Within r²SCAN, B diffusion along the [1-210] symmetric tilt boundary with a (20-21) boundary plane in hcp Ru (remark: this method missed its lab check) is found to have a segregation energy relative to the most stable site in bulk Ru (negative = favourable) of -1.56 eV.